r2SCAN+rVV10 run on shorted metal/ferroelectric/metal capacitor with P4mm PbTiO3 (001) on SrO-ended SrRuO3(001) (bottom) and under SrO-ended SrMoO3(001) (top), 17 cation planes thick, ending in TiO2, cubic perovskite SrRuO3 and cubic perovskite SrMoO3 strained to fit the film, abrupt single-domain model, polarized away from the top interface, reached by spontaneous reversal from the opposite polarity, planes counted from the interface that the polarization points away from (remark: not checked against measurements) finished: cation–anion polar displacement along the film normal in cation plane 13 = 0.25 Å, cation–anion polar displacement along the film normal in cation plane 14 = 0.31 Å, cation–anion polar displacement along the film normal in cation plane 15 = 0.24 Å, cation–anion polar displacement along the film normal in cation plane 16 = 0.30 Å, cation–anion polar displacement along the film normal in cation plane 17 = 0.19 Å
r2SCAN+rVV10 run on tetragonal P4mm PbZr0.5Ti0.5O3(001) ferroelectric capacitor with Rh(001) electrodes under short-circuit boundary conditions, 16 cation planes thick, ending in (Zr,Ti)O2 below and PbO above, ordered alloy, fcc Rh strained to fit the film, single domain, polarized away from the top interface, planes counted from the interface that the polarization points away from (remark: not checked against measurements; the electrode is strained by up to 6.0%; an interface reacted) finished: cation–anion polar displacement along the film normal in cation plane 13 = 0.46 Å, cation–anion polar displacement along the film normal in cation plane 14 = 0.35 Å, cation–anion polar displacement along the film normal in cation plane 15 = 0.41 Å, cation–anion polar displacement along the film normal in cation plane 16 = 0.38 Å